DFT results

rev-vdW-DF2 predicts that the surface reaction cyclo[C(CH2CH3)CH2CH2CH2CH2CH2](ads) → cyclo[C(CH2CH3)CH2CH2CH2CH2CH](ads) + H(ads) on Mo(321) has a TS C···H distance (bond cleavage) of 1.48 Å, a magnitude of the imaginary frequency at the transition state in the rigid-slab approximation of 795 1/cm, a net Bader charge on the adsorbate in the activated complex of -0.62 e and a ΔZPE‡ (forward) of -0.13 eV.
rev-vdW-DF2 gives *Ru(C2H5) → *Ru(C2H4) + *H over Ru(10-15) (remark: the barrier may be too low, as DFT didn't follow the whole path) a TS C···H distance (bond cleavage) of 1.52 Å, a magnitude of the imaginary frequency at the transition state in the rigid-slab approximation of 825 1/cm, a net Bader charge on the adsorbate in the activated complex of 0.01 e and a ΔZPE‡ (forward) of -0.07 eV.